Computed values

According to r²SCAN+U, tetragonal Fe3Sr4O10 [I4/mmm] has a calculated energy band gap of 0.00 eV. According to DFT-HSE06, orthorhombic CoZn3O4 [Pmn2_1] has a calculated energy band gap of 2.18 eV. According to r²SCAN+U, trigonal Re2MnK3O9 [P-3m1] has a calculated energy band gap of 0.00 eV. According to GW (G0W0@r²SCAN), Ni2In-type calcium fluoride has a calculated energy band gap of 10.62 eV. Experimentally, CaF2 (Fm-3m) has a band gap of 12.6 eV. At the DFT-r2SCAN level, Na2CdPt2O6 [C2/m] shows a calculated energy band gap of 1.88 eV. At the DFT-HSE06 level, CsY(SeO3)Cl2 [P21/c] shows a calculated energy band gap of 5.96 eV. According to DFT-HSE06, monoclinic GaPO2S2 [C2] has a calculated energy band gap of 4.23 eV. According to DFT-r2SCAN, monoclinic SrF3 [P2_1/m] has a calculated energy band gap of 2.02 eV. According to DFT-HSE06, monoclinic SnPbCl4 [P2_1/c] has a calculated energy band gap of 3.38 eV. At the DFT-HSE06 level, Rb2ZnSnTe4 [I-42m] shows a calculated energy band gap of 1.44 eV. At the DFT-HSE06 level, triclinic Ti8Sr16O31 [P-1] shows a calculated energy band gap of 0.00 eV. According to DFT-r2SCAN, SrLaNi2 [Amm2] has a calculated energy band gap of 0.00 eV.